{"formula": "tetragonal LaNiPN(100) slab", "sg": "#129", "case": "outermost layer LaNiPN, subsurface LaNiPN", "xc": "r²SCAN", "surface energy σ [J/m2]": 1.56}
{"formula": "tetragonal AgCuHgGeS4", "sg": "#82", "case": "S monovacancy, growth conditions most conducive to defect formation", "xc": "r²SCAN with HSE06 band edges", "remark": "further charges may be stable", "defect formation energy at mid-gap [eV]": 1.09}
{"formula": "spinel Ni3O4(111) slab", "case": "outermost layer Ni, subsurface Ni and 4 O", "xc": "r²SCAN", "workfunction [eV]": 3.38}
{"formula": "triclinic Y2SiO4(CO3)", "sg": "#2", "case": "(010) facet, outermost layer O (out of OC), subsurface C (out of OC) and O", "xc": "r²SCAN", "surface energy σ [J/m2]": 1.12}
{"formula": "rutile GeO2", "sg": "P42/mnm", "case": "Sb on Ge's site next to Si on Ge's site", "xc": "HSE06", "spin magnetic moment in the +1 charge state [Bohr magnetons]": 0}
{"formula": "cation-ordered wurtzite Zn3WN4", "case": "vacancy-mediated Zn self-diffusion, ion charge: 2, path: the easiest that leads in all three directions", "xc": "r²SCAN on a learned potential's paths", "3D migration barrier [eV]": 1.36}
{"formula": "ScF3", "sg": "Pm-3m", "case": "Ce on Sc's site", "xc": "r²SCAN with HSE06 band edges", "ZPL for capture of a valence-band hole (initial charge state 0) [eV]": 4.87, "Franck-Condon shift d_FC for capture of a hole by a center of charge 0 [eV]": 1.61, "average vibrational quantum for hole capture by a center of charge 0 [meV]": 78, "lower-bound Huang-Rhys factor for capture of a hole by the defect with charge 0": 20.7, "classical barrier height E_b for nonradiative h⁺ capture at q = 0 [eV]": 1.65, "peak emission energy E_em for hole capture at charge 0 (if radiative) [eV]": 3.26}
{"formula": "orthorhombic Cu3SbSe3", "sg": "#62", "case": "Te replacing Sb", "xc": "DD-RSH-CAM", "(−/+) transition level above the valence band [eV]": 0.52, "(−/+) transition level below the conduction band [eV]": 1.06}
{"formula": "AlN", "case": "vacancy-mediated N self-diffusion, triply positive", "xc": "RPA+ on HSE06's orbitals", "remark": "not checked against measurements", "energy barrier of the shortest elementary jump (3.07 Å) [eV]": 3.03}
{"formula": "orthorhombic Ca2SnO4", "sg": "#74", "case": "Ca monovacancy, Wyck. 4e, frac. coords [0, 0.25, 0.61]", "xc": "HSE06", "(+/2+) double donor level above the valence band [eV]": 0.98, "(+/2+) double donor level below the conduction band [eV]": 2.75, "(2−/−) double acceptor level above the valence band [eV]": 1.60, "(2−/−) double acceptor level below the conduction band [eV]": 2.14}
{"formula": "orthorhombic Tl2TiO3(101) slab", "sg": "#62", "case": "outermost layer Tl, subsurface Tl and O, from the bulk band edges", "xc": "r²SCAN", "IP [eV]": 4.82}
{"formula": "CuPt-ordered InGaAs2", "sg": "R3m", "case": "(11-20) surface, ending in InGaAs2 over InGaAs2, from the bulk band edges", "xc": "HSE06", "E_vac − E_CBM [eV]": 4.59}